Simulation summary

α-quartz SiO2, gallium–boron complex (Ga(Si)–B(Si)), charge -1, spin 1/2, about C1 symmetry, nucleus: O with 1 B at 1.53 Å and 1 Ga at 1.91 Å, with the most spin by DFT-HSE06 → Fermi contact hyperfine coupling a_iso of ¹⁷O -53.5 MHz, oxygen-17 anisotropic hyperfine constant b, defined by A∥ = a + 2b -131 MHz, electric quadrupole interaction constant eQV_zz/h of O-17 -13.2 MHz, η_EFG 0.69, net spin within the atom's Voronoi cell 0.865 electrons, s-projected spin magnetization within the atom's PAW sphere 0.013 electrons
monoclinic HfO2 (P21/c), interstitial Ti, charge +1, spin 1/2, about Ci symmetry, nucleus: O with 4 Hf at 2.14 to 2.24 Å, 4.81 Å from the atom with the most spin, mean of 2 alike by r2SCAN on HSE06 geometries (remark: in a test radical the isotropic part was over 25% off the all-electron value) → Fermi contact hyperfine coupling a_iso of ¹⁷O -1.24 MHz, oxygen-17 anisotropic hyperfine constant b, defined by A∥ = a + 2b -0.28 MHz